DFT results

1. Pd$_{2}$CuSn$_{4}$ [R$\bar{3}$m, No. 166], under 4 GPa pressure: HISS density of states within about 0.2 eV of the Fermi energy 0.259 states/eV per atom
2. Zn$_{4}$Pt$_{2}$InAl [P$\bar{6}$m2, No. 187]: hybrid DFT (HSE06) bulk elastic modulus 119 GPa
3. Sc$_{3}$GaO$_{6}$ [P$\bar{3}$m1, No. 164]: hybrid DFT (HSE06) calculated minimum direct band gap 4.041 eV
4. Ni$_{3}$Cu$_{2}$Ga [P2/m, No. 10]: optB86b-vdW density of states within about 0.4 eV of the Fermi energy 0.692 states/eV per atom
5. Co$_{2}$Al$_{2}$Ge [P$\bar{3}$m1, No. 164]: DFT (r2SCAN) calculated energy band gap 0.00 eV
6. Cs2Li2HfSe4 [C222]: DFT (r2SCAN) formation enthalpy -1.55 eV atom⁻¹
7. rock-salt TiC [Fm$\bar{3}$m, No. 225], +1.5% uniaxial strain parallel to [001]: DFT (r2SCAN) (remark: without LO-TO splitting) highest-frequency Γ mode without LO–TO splitting 514 cm-1
8. ZrPtSi [Pnma, No. 62]: DFT (PBEsol) (remark: without LO-TO splitting) highest-frequency Γ mode without LO–TO splitting 388 cm-1
9. Sc$_{6}$AlGaN$_{2}$ [Fm$\bar{3}$m, No. 225]: DFT (r2SCAN) cell volume per atom 16.9 Å³ per atom
10. CsRb$_{2}$InBr$_{3}$Cl [Pm, No. 6]: SCAN+rVV10 conduction-band effective mass 0.69 m₀
11. Ti$_{2}$W$_{4}$CN$_{5}$ [P3m1, No. 156]: LAK calculated energy band gap 0.00 eV
12. ZnScTlSSe$_{3}$ [P1, No. 1]: mBJ calculated minimum direct band gap 1.841 eV
13. Y3LuSb2Te2 [Cm]: DFT (PBEsol) calculated energy band gap 0.00 eV
14. InS [Pnnm, No. 58], -4.5% biaxial strain parallel to (010): DFT (PBEsol) (remark: doubtful: it relaxed to a cell whose proportions differ from the given one's by over 8%) elastic strain energy 18.00 meV atom⁻¹, avg. in-plane stress (+ = tension) -2.793 GPa
15. ecandrewsite (ZnTiO$_{3}$), +1.2% biaxial strain parallel to (0001): r2SCAN+D3(BJ)-ATM elastic strain energy 3.914 meV atom⁻¹, avg. in-plane stress (+ = tension) 5.067 GPa
16. CaZn$_{4}$Se$_{4}$Te [Imm2, No. 44]: evGW0@r2SCAN calculated energy band gap 2.35 eV
17. K$_{2}$ZrH$_{6}$ [P$\bar{6}$2m, No. 189]: WC cell volume per atom 12.5 Å³ per atom
18. RbNaS [P$\bar{6}$m2, No. 187]: DFT (r2SCAN) density 2.608 g/cc, mean nearest-neighbour distance 2.984 Å, length of lattice vector a 4.639 Å, unit-cell edge length c 4.800 Å, average distance from the Na site to its 3 nearest neighbors 2.678 Å
19. KNaCu$_{2}$Se$_{2}$ [P$\bar{3}$m1, No. 164], -2% biaxial strain parallel to (0001): hybrid DFT (HSE06) cell volume per atom 21.8 Å³ per atom
20. H$_{4}$GeNCl$_{3}$ [R3, No. 146], under 0.5 GPa pressure: r2SCAN+rVV10 calculated energy band gap 2.20 eV
21. LiTiRhSi [F$\bar{4}$3m, No. 216]: DFT (PBEsol) lowest zone-center optical phonon frequency (negative if imaginary) 247.2 cm-1, mean electronic dielectric constant ε$_{∞}$ 19.25, mean long-wavelength refractive index 4.388, birefringence n$_{∥}$ − n$_{⊥}$ relative to the optic axis 0.000
22. La$_{3}$LuO$_{6}$ [P3m1, No. 156], under 20 GPa pressure: hybrid DFT (HSE06) calculated minimum direct band gap 5.392 eV
23. Ta$_{5}$Pt [Cmmm, No. 65]: DFT (r2SCAN) (remark: without LO-TO splitting) highest-frequency Γ mode without LO–TO splitting 186 cm-1
24. WRuNi$_{2}$ [I$\bar{4}$m2, No. 119]: hybrid DFT (HSE06) calculated energy band gap 0.00 eV
25. Zr$_{3}$GeO$_{8}$ [I$\bar{4}$2m, No. 121], +2% biaxial (110) strain at constant perpendicular cell length: hybrid DFT (HSE06) calculated energy band gap 5.56 eV
26. PdAlSn [F$\bar{4}$3m, No. 216]: HSE03 density of states within about 0.4 eV of the Fermi energy 0.283 states/eV per atom
27. NaAg2InCl6 [R3], -1.5% biaxial strain in the (0001) plane: DFT (r2SCAN) static dielectric constant 7.9
28. BaCu$_{2}$BP [I4mm, No. 107]: SevenNet-l3i5 (machine-learned potential) bulk elastic modulus 64 GPa
29. Sc$_{2}$HfTe$_{4}$ [Cmmm, No. 65]: hybrid DFT (HSE06) Debye temperature (elastic) 247.9 K
30. ordered Sn$_{0.5}$Si$_{0.5}$ [Amm2, No. 38]: PET-MAD-S 1.6 (machine-learned potential) highest Gamma-point phonon wavenumber of the calculated cell 437.3 cm-1
31. HfTiHg [P4/nmm]: DFT (r2SCAN) lowest zone-center optical phonon frequency (negative if imaginary) 61.43 cm-1
32. Au5Ag [Cmmm], -0.5% uniaxial strain along [010]: DFT (r2SCAN) (remark: without LO-TO splitting) highest-frequency Γ mode without LO–TO splitting 146 cm-1